Simulation summary

formula & symmetry & system & theory & result \\
\hline
Al8 C3 N4 & R-3m & neutral nitrogen monovacancy & r2SCAN meta-GGA & total magnetic moment change ΔM upon vacancy formation 0.00 μ_B \\
Al3 Ge1 Pu2 & R-3m & - & r2SCAN meta-GGA & net magnetization 0.00 Bohr magnetons per atom \\
perovskite scandium chromite & - & - & HSE06 hybrid DFT & calculated smallest valence-to-conduction band separation at the same k-point 4.34 eV \\
Ag1 Ga1 S1 Se1 & Cc & - & DD-r2SCANH with spin-orbit coupling & E$_{g}$^dir − E$_{g}$ (DD-r2SCANH) 0.00 eV \\